First-principles data

Q: What does DFT-r2SCAN give for the Ti/α-Ga$_{2}$O$_{3}$(11$\bar{2}$0) contact?
A: The γ$_{int}$ is -5.44 J m-2.

Task: estimate the DFT-r2SCAN result for the Ir/F-terminated diamond(110) contact.
Answer: γ$_{int}$ -1.80 J m-2

Q: What does DFT-r2SCAN give for the PtSi/AlSb(001) contact?
A: The γ$_{int}$ is 0.28 J m-2.

Q: What does DFT-r2SCAN give for the LaC$_{2}$/3C-SiC(100) contact?
A: The γ$_{int}$ is 1.74 J m-2.